According to HSE06, on r2SCAN's cells, triclinic Cs₃₄Sr₇S₂₄ (P1) has a HSE06 hydrostatic gap deformation potential ∂Eg/∂ln V of -2.04 eV and a HSE06 band gap pressure coefficient of 123 meV per GPa.

At the DFT (r2SCAN) level, Zr6RuAs2 (P-62m) shows an average volume per atom of 19.9 Å^3/atom.